| compound | space group | system | method | remark | substitution energy [eV] |
|---|---|---|---|---|---|
| Sc4RhPdGa2 | R-3m | W substituting for Sc (next to 4 Ga, 3 Pd and 1 Rh), 1 in 16 | r2SCAN+SOC | doubtful: it includes the strain energy of another functional's geometry | 2.57 |